Calculated properties

crystal & symmetry & theory & lowest plasma energy ħω_p over all polarisations [eV] & solar absorptance α$_{s}$ (flat surface) [%] & plasmonic figure of merit −ε′/ε″ at 800 nm & spectral reflectance at 800 nm [%] & T$_{vis}$ (daylight, 10 nm thick film) [%] & reflectivity difference ΔR between polarisations at λ = 800 nm [points] \\
\hline
NaSrHg$_{2}$ & Fm-3m & r2SCAN meta-GGA & 5.81 & 20 & 5.42 & 92 & 73 & 0 \\